Computed values

Ge9Sn5 (#160)
functional: PBEsol
Debye temperature Θ_D from the average sound velocity: 267.3 K

Co2RuV (#123)
functional: PBEsol
Debye temperature Θ_D from the average sound velocity: 580.8 K

SnAgCuBeTe4 (#82)
functional: MACE-MPA-0 (machine-learned potential)
Debye temperature Θ_D from the average sound velocity: 188.9 K

Cd2GeTe4 (#82)
functional: HSEsol
Debye temperature Θ_D from the average sound velocity: 175.7 K

SrSiP2 (#122)
functional: HISS
Debye temperature Θ_D from the average sound velocity: 354.5 K

SnFr2Cl4 (#139)
functional: HISS
Debye temperature Θ_D from the average sound velocity: 127.5 K

TlKRb2Br4 (#10)
functional: PBEsol
Debye temperature Θ_D from the average sound velocity: 133.3 K

Ca2AuCu (P4/mmm)
functional: PBEsol
Debye temperature Θ_D from the average sound velocity: 223.5 K

NbTaHfC2 (#44)
functional: HSE06
Debye temperature Θ_D from the average sound velocity: 497.3 K

AlTlBeSe4 (#82)
functional: PBEsol
Debye temperature Θ_D from the average sound velocity: 234.2 K

Bi2Sn2S5 (#8)
functional: PBEsol
Debye temperature Θ_D from the average sound velocity: 215.2 K

Cu2SiSe3 (Imm2)
functional: PBEsol
Debye temperature Θ_D from the average sound velocity: 290.1 K

calcium selenogallate (#97)
functional: PBEsol
Debye temperature Θ_D from the average sound velocity: 240.6 K

Zn2NiSi (#139)
functional: HSE06
Debye temperature Θ_D from the average sound velocity: 324.4 K

AlSc3GaN5 (R3m)
functional: PBEsol
Debye temperature Θ_D from the average sound velocity: 824.7 K

Hf3NbC4 (Pmmm)
functional: PBEsol
Debye temperature Θ_D from the average sound velocity: 598.2 K

Ni2Pd7 (Fmmm)
functional: EAM (force field)
Debye temperature Θ_D from the average sound velocity: 296.8 K

Hf3ZrC4 (Pmmm)
functional: r2SCAN
Debye temperature Θ_D from the average sound velocity: 584.7 K

ordered Cd0.75Hg0.25S0.75Se0.25 (#6)
functional: PBEsol
Debye temperature Θ_D from the average sound velocity: 191.1 K

AlCu2Ag (#123)
functional: PBEsol
Debye temperature Θ_D from the average sound velocity: 314.5 K

ordered InI0.5Cl0.5 (#12)
functional: MACE-MPA-0 (machine-learned potential)
remark: doubtful: it relaxed to a cell whose proportions differ from the given one's by over 8%
Debye temperature Θ_D from the average sound velocity: 90.35 K

PtAsTe (#31)
functional: PBEsol
Debye temperature Θ_D from the average sound velocity: 216.8 K

WPb2O5 (#15)
functional: r2SCAN
Debye temperature Θ_D from the average sound velocity: 244.8 K

Ga4NPSbAs (#82)
functional: PBEsol
Debye temperature Θ_D from the average sound velocity: 367.2 K

ordered Cs0.5K0.5LiSe (#99)
functional: PBEsol
Debye temperature Θ_D from the average sound velocity: 200.0 K

Al7Ru (#47)
functional: PBEsol
Debye temperature Θ_D from the average sound velocity: 470.9 K

BiBaO2I (#107)
functional: PBEsol
Debye temperature Θ_D from the average sound velocity: 205.8 K

ZnNiNa2O4 (#10)
functional: PBEsol
Debye temperature Θ_D from the average sound velocity: 555.4 K

SnHgNa2SSe3 (#8)
functional: r2SCAN
Debye temperature Θ_D from the average sound velocity: 128.4 K

AgPdPtSi (#99)
functional: PBEsol
Debye temperature Θ_D from the average sound velocity: 267.1 K

Al3GaN3P (#38)
functional: vdW-DF3-opt2
Debye temperature Θ_D from the average sound velocity: 680.0 K

Mg3Cs2SiAs4 (#21)
functional: PET-OMat-S (machine-learned potential)
Debye temperature Θ_D from the average sound velocity: 218.4 K